At the HSE12s level, a chlorine-for-oxygen substitution (Cl_O) (next to 2 Ta) in TiTa₂Ba₃O₉ (P3̄m1) (1-in-27 replacement) shows a N(E) within ~0.4 eV of EF of 0.224 states/eV per atom.